cubic Zr4Au4AlGa3 (P-43m), +3% strain applied along the [001] axis by mTASK -> photon energy at which the absorption coefficient reaches 10 μm⁻¹ 1.516 eV, optical reflectance for 589 nm light 49.09 %, n(589 nm) 5.285, k at 589 nm 1.424, n(193 nm) 1.552, k at 193 nm 1.862
triclinic Nb2O5 (niobia) (P-1), under 4 GPa by AK13 -> directionally averaged hole effective mass (harmonic mean) 2.346 mₑ
trigonal IrCo5Ni4 (P3m1) by DFT (r2SCAN) -> DOS within ~0.2 eV of EF 0.821 states/eV per atom, near-EF spin polarization -58.32 %, largest local magnetic moment (spin contribution) 1.999 μB
HfZr4N5 (I4/mmm) by DFT (r2SCAN) -> DOS within ~0.2 eV of EF 0.318 states/eV per atom